Within r2SCAN, the 197Au Mössbauer effect in Cu3Au-type LiAu₃ is found to have an Au quadrupole splitting of -1.17 mm/s, a principal component of the electric field gradient at the gold site of -11.1 ×10²¹ V/m² and a gold electric field gradient (EFG) asymmetry parameter of 0.00. Within r2SCAN, the 197Au Mössbauer effect in AuSnAs₂ [C2/m] is found to have an Au quadrupole splitting of -2.30 mm/s, a principal component of the electric field gradient at the gold site of -20.6 ×10²¹ V/m² and a gold electric field gradient (EFG) asymmetry parameter of 0.57. Within r2SCAN, the 193Ir Mössbauer effect in Fe₃Ir₂Pt [P4/mmm] is found to have an Ir quadrupole splitting of 1.52 mm/s, a principal component of the electric field gradient at the iridium site of 9.83 ×10²¹ V/m² and an iridium electric field gradient (EFG) asymmetry parameter of 0.00. Within r²SCAN+rVV10, the 197Au Mössbauer effect in CuAuAl₂Te₄ [Pmn2₁] is found to have an Au quadrupole splitting of -0.93 mm/s, a principal component of the electric field gradient at the gold site of -8.13 ×10²¹ V/m² and a gold electric field gradient (EFG) asymmetry parameter of 0.70. Within r2SCAN, the 193Ir Mössbauer effect in LiIrB [Fddd] is found to have an Ir quadrupole splitting of 4.33 mm/s, a principal component of the electric field gradient at the iridium site of 28.1 ×10²¹ V/m² and an iridium electric field gradient (EFG) asymmetry parameter of 0.07. The 197Au Mössbauer effect in AuU(PO₄)₂ [C2/m] was studied in r2SCAN, where its Au quadrupole splitting equals -3.52 mm/s, its principal component of the electric field gradient at the gold site equals -32.9 ×10²¹ V/m² and its gold electric field gradient (EFG) asymmetry parameter equals 0.22. The 197Au Mössbauer spectrum of Rb3AuPb4 [Pmmn] was studied in r2SCAN, where its Au quadrupole splitting equals -4.05 mm/s, its principal component of the electric field gradient at the gold site equals -38.1 ×10²¹ V/m² and its gold electric field gradient (EFG) asymmetry parameter equals 0.12. The 197Au Mössbauer effect in Ca₂Pd₅Au₂In [P4/mbm] was studied in r2SCAN, where its Au quadrupole splitting equals -3.38 mm/s, its principal component of the electric field gradient at the gold site equals -30.8 ×10²¹ V/m² and its gold electric field gradient (EFG) asymmetry parameter equals 0.46. The 197Au Mössbauer effect in BaAu₂Al₂ [C2/c] was studied in r2SCAN, where its Au quadrupole splitting equals 3.91 mm/s, its principal component of the electric field gradient at the gold site equals 35.4 ×10²¹ V/m² and its gold electric field gradient (EFG) asymmetry parameter equals 0.50. Within r2SCAN, the 197Au Mössbauer spectrum of LaAu4 [I4/mmm] is found to have an Au quadrupole splitting of -1.79 mm/s, a principal component of the electric field gradient at the gold site of -14.8 ×10²¹ V/m² and a gold electric field gradient (EFG) asymmetry parameter of 0.94. Within r2SCAN, the 197Au Mössbauer effect in La₂NiAuC [P4/mmm] is found to have an Au quadrupole splitting of -0.49 mm/s, a principal component of the electric field gradient at the gold site of -4.64 ×10²¹ V/m² and a gold electric field gradient (EFG) asymmetry parameter of 0.00. Within r2SCAN, the 193Ir Mössbauer effect in Ta₃IrAl₂C [Fd3̄m] is found to have an Ir quadrupole splitting of -1.57 mm/s, a principal component of the electric field gradient at the iridium site of -10.2 ×10²¹ V/m² and an iridium electric field gradient (EFG) asymmetry parameter of 0.00. Within r2SCAN, the 193Ir Mössbauer effect in Hf₃Co₂Ir [Cmmm] is found to have an Ir quadrupole splitting of 2.65 mm/s, a principal component of the electric field gradient at the iridium site of 17.0 ×10²¹ V/m² and an iridium electric field gradient (EFG) asymmetry parameter of 0.20. The 197Au Mössbauer spectrum of Cs3RbAu6S5 [P31m] was studied in r²SCAN+rVV10, where its Au quadrupole splitting equals -5.82 mm/s, its principal component of the electric field gradient at the gold site equals -54.8 ×10²¹ V/m² and its gold electric field gradient (EFG) asymmetry parameter equals 0.10. Within r2SCAN, the 197Au Mössbauer effect in Ba₅AuO [C2/c] is found to have an Au quadrupole splitting of 1.75 mm/s, a principal component of the electric field gradient at the gold site of 14.7 ×10²¹ V/m² and a gold electric field gradient (EFG) asymmetry parameter of 0.89. Within r2SCAN, the 193Ir Mössbauer effect in Co₆Ni₃Ir [P2₁/m] is found to have an Ir quadrupole splitting of 0.36 mm/s, a principal component of the electric field gradient at the iridium site of 2.32 ×10²¹ V/m² and an iridium electric field gradient (EFG) asymmetry parameter of 0.14. Within r2SCAN, the 197Au Mössbauer spectrum of Ba4NiAu [C2/c] is found to have an Au quadrupole splitting of 0.77 mm/s, a principal component of the electric field gradient at the gold site of 7.03 ×10²¹ V/m² and a gold electric field gradient (EFG) asymmetry parameter of 0.44. Within r2SCAN, the 193Ir Mössbauer effect in RbAgIrF₆ [C2] is found to have an Ir quadrupole splitting of -6.63 mm/s, a principal component of the electric field gradient at the iridium site of -43.0 ×10²¹ V/m² and an iridium electric field gradient (EFG) asymmetry parameter of 0.08. Within r2SCAN, the 193Ir Mössbauer effect in V₅Ir [Cmmm] is found to have an Ir quadrupole splitting of 3.94 mm/s, a principal component of the electric field gradient at the iridium site of 25.4 ×10²¹ V/m² and an iridium electric field gradient (EFG) asymmetry parameter of 0.19. Within r2SCAN, the 193Ir Mössbauer effect in NbFeIrGa [F4̄3m] is found to have an Ir quadrupole splitting of -0.24 mm/s, a principal component of the electric field gradient at the iridium site of -1.53 ×10²¹ V/m² and an iridium electric field gradient (EFG) asymmetry parameter of 0.00. The 197Au Mössbauer effect in V₄AuAl₃ [Immm] was studied in r2SCAN, where its Au quadrupole splitting equals 2.21 mm/s, its principal component of the electric field gradient at the gold site equals 20.9 ×10²¹ V/m² and its gold electric field gradient (EFG) asymmetry parameter equals 0.05. The 197Au Mössbauer effect in Mg₃Ni₂AuIn₃ [P6̄2m] was studied in r2SCAN, where its Au quadrupole splitting equals 1.85 mm/s, its principal component of the electric field gradient at the gold site equals 17.5 ×10²¹ V/m² and its gold electric field gradient (EFG) asymmetry parameter equals 0.00. Within r²SCAN+rVV10, the 197Au Mössbauer effect in Rb₂AuH [Cmcm] is found to have an Au quadrupole splitting of 2.09 mm/s, a principal component of the electric field gradient at the gold site of 19.6 ×10²¹ V/m² and a gold electric field gradient (EFG) asymmetry parameter of 0.23. Within r2SCAN, the 193Ir Mössbauer effect in MoCr₄Ir [F4̄3m] is found to have an Ir quadrupole splitting of -0.02 mm/s, a principal component of the electric field gradient at the iridium site of -0.101 ×10²¹ V/m² and an iridium electric field gradient (EFG) asymmetry parameter of 0.00.